Calculated properties

* VCrW (Fmm2): LAK (remark: doubtful: it includes the strain energy of another functional's geometry) ΔE_mix vs. I4/mmm V2W and I4/mmm Cr2W -73.53 meV per atom